DFT results

With r²SCAN+rVV10//rev-vdW-DF2, we obtain for the reaction NH3* + O* → NH2* + OH* on Mo(110) (remark: not checked against measurements) an energy change of the surface reaction, each species adsorbed on its own of 0.26 eV.

With optB88-vdW//rev-vdW-DF2, we obtain for CH<sub>3</sub>C(O)<sub>2</sub>CHC(CH<sub>3</sub>)O* dissociation to acac* and O* on Ru(10-15) (acac: acetylacetonate) (remark: not checked against measurements) an energy change of the surface reaction, each species adsorbed on its own of -0.97 eV.

Calculations on the reaction O-H* + WCl5 → O-WCl4* + HCl on methylated amorphous SiO<sub>2</sub> with 2.8 Si-CH<sub>3</sub>/nm² and 1.4 OH/nm² (model of SiOCH) (cell footprint 1.45 nm²) with r²SCAN+rVV10 (remark: not checked against measurements; one patch of a glass that a learned potential made; the slab may have a lower form) yield a ΔE<sub>r</sub> for forming the adsorbed products from the non-interacting reactants of -0.63 eV, an overall energy change of reaction from isolated reactants to isolated products of -0.43 eV and a product desorption energy of 0.20 eV.

Calculations on the reaction SiFI3* → SiFI2* + I* on Ru/Si-terminated CsCl-type RuSi(110) with r²SCAN+rVV10//rev-vdW-DF2 (remark: not checked against measurements) yield an energy change of the surface reaction, each species adsorbed on its own of -2.10 eV.

With r²SCAN+rVV10//rev-vdW-DF2, we obtain for the dissociation of adsorbed SiH<sub>2</sub> into adsorbed SiH and H on Ir(111) (remark: not checked against measurements) an energy change of the surface reaction, each species adsorbed on its own of -1.06 eV.

Calculations on the etch step HCl(g) → Cl (on 3 Rh) + H (on 3 Rh) (HCl breaking its H-Cl bond) on Rh(111) at zero adsorbate coverage (simulation cell with a 0.99 nm² cross-section parallel to the surface) with r²SCAN+rVV10 (remark: not checked against measurements; r2SCAN+rVV10's magnetism here may be an artefact) yield an energy of reaction, separated reactants to product of -2.01 eV.